MoO3 (No. 173), +2.4% biaxial strain in the (10-10) plane, other dimensions held / HLE16 / direction-averaged optical dielectric constant 5.344 / polarization-averaged long-wavelength refractive index 2.312 [lab value: unstrained MoO3 (Pnma): electronic permittivity 5.7, refractive index 2.3]